First-principles data

HfTe6TiZr [P3m1] ((0001) plane strained biaxially by +1.5%) was studied in PBE+D3(BJ), where its DOS within ~0.2 eV of E_F equals 0.379 states/eV per atom, its strain energy equals 3.199 meV per atom and its mean in-plane stress σ_∥ (positive = tensile) equals 1.246 GPa. Ni3In2 [R-3m] was studied in PBEsol, where its DOS within ~0.2 eV of E_F equals 0.513 states/eV per atom. GaAlNAs [P3m1] (-0.8% biaxial strain in the (0001) plane) was studied in LDA, where its DOS within ~0.2 eV of E_F equals 0.152 states/eV per atom. Within PBEsol, ordered Sr0.5Ca0.5RuO3 [I-42m] (biaxially strained by -2.4% in the (001) plane, cell otherwise fixed) is found to have a DOS within ~0.2 eV of E_F of 0.561 states/eV per atom, a spin polarization P close to the Fermi level of -15.38 %, a largest single-site spin moment (m_max) of 0.795 μB, a strain energy of 18.75 meV per atom and a mean in-plane stress σ_∥ (positive = tensile) of -11.05 GPa. AsISn2 [R-3m] (under 3 GPa) was studied in PBE, where its DOS within ~0.2 eV of E_F equals 0.141 states/eV per atom. Within PBEsol, Pd6Ge2Si [P-62m] (+1.2% biaxial strain in the (0001) plane) is found to have a DOS within ~0.2 eV of E_F of 0.257 states/eV per atom. AgGaSn [I4mm] was studied in PBEsol (remark: doubtful), where its DOS within ~0.2 eV of E_F equals 0.402 states/eV per atom and its average Fermi velocity equals 11.52 10⁵ m/s. Within revTPSS, TiNbRuAl [F-43m] is found to have a DOS within ~0.2 eV of E_F of 1.300 states/eV per atom and an average Fermi velocity of 2.478 10⁵ m/s. Within PBEsol, AuCs2I6In [P4/mmm] is found to have a DOS within ~0.2 eV of E_F of 0.112 states/eV per atom. Within r2SCAN, MnFeB8 [P2/m] (remark: doubtful) is found to have a DOS within ~0.2 eV of E_F of 0.158 states/eV per atom and a spin polarization P close to the Fermi level of -26.18 %. beta-AlCo ((001) plane strained biaxially by -1%) was studied in PBEsol, where its DOS within ~0.2 eV of E_F equals 0.412 states/eV per atom, its average Fermi velocity equals 2.899 10⁵ m/s, its strain energy equals 2.362 meV per atom and its mean in-plane stress σ_∥ (positive = tensile) equals -3.184 GPa. Ga [Cmce] (biaxially strained by +3.6% in the (100) plane, cell otherwise fixed) was studied in PBEsol, where its DOS within ~0.2 eV of E_F equals 0.225 states/eV per atom, its strain energy equals 20.33 meV per atom and its mean in-plane stress σ_∥ (positive = tensile) equals 4.096 GPa. Within PBE, ordered Ta0.5Nb0.5 [P4/nmm] (biaxially strained by -3% in the (001) plane, cell otherwise fixed) is found to have a DOS within ~0.2 eV of E_F of 1.365 states/eV per atom, a strain energy of 44.78 meV per atom and a mean in-plane stress σ_∥ (positive = tensile) of -13.68 GPa. Within LDA, ordered ZrVW0.5Mo0.5 [C2/m] is found to have a DOS within ~0.2 eV of E_F of 1.143 states/eV per atom. Within PBEsol, LaMg [Pm-3m] (lattice parameters set to LaHg values) is found to have a DOS within ~0.2 eV of E_F of 0.923 states/eV per atom and an average Fermi velocity of 4.060 10⁵ m/s. Within PBE, Mo4NbTi [P2/m] (under 6 GPa) is found to have a DOS within ~0.2 eV of E_F of 0.740 states/eV per atom. AuAg [Pm] was studied in PBE, where its DOS within ~0.2 eV of E_F equals 0.257 states/eV per atom. Ti2CSn MAX phase [P63/mmc] (+1.6% biaxial strain in the (0001) plane) was studied in WC, where its DOS within ~0.2 eV of E_F equals 0.470 states/eV per atom, its strain energy equals 7.584 meV per atom and its mean in-plane stress σ_∥ (positive = tensile) equals 5.013 GPa. L12 FeNi3 [Pm-3m] was studied in PBE, where its DOS within ~0.2 eV of E_F equals 0.730 states/eV per atom, its average Fermi velocity equals 3.305 10⁵ m/s, its spin polarization P close to the Fermi level equals -59.31 % and its largest single-site spin moment (m_max) equals 2.868 μB. Experimentally, it has an ordered moment of 2.97 μB (Cu3Au type (L1_2), for Fe, 298 K, neutron diffraction and magnetization). Within rev-vdW-DF2, 1T-Se2Ti [P-3m1] is found to have a DOS within ~0.2 eV of E_F of 0.336 states/eV per atom and an average Fermi velocity of 3.751 10⁵ m/s. B4Co2FeNi [Pm] ((010) plane strained biaxially by -1%) was studied in MS2 (remark: doubtful), where its DOS within ~0.2 eV of E_F equals 0.179 states/eV per atom. Within PBE, YHfRu2 [P4/mmm] (-2.4% biaxial strain in the (001) plane) is found to have a DOS within ~0.2 eV of E_F of 0.416 states/eV per atom, an average Fermi velocity of 6.769 10⁵ m/s and a mean in-plane stress σ_∥ (positive = tensile) of -7.786 GPa. Within PBEsol, ordered PdGe0.5Si0.5 [Pmc2_1] (-1% [001] uniaxial strain) (remark: doubtful) is found to have a DOS within ~0.2 eV of E_F of 0.245 states/eV per atom. Within r2SCAN, CsCl-type AlSc is found to have a DOS within ~0.2 eV of E_F of 0.378 states/eV per atom and an average Fermi velocity of 5.004 10⁵ m/s.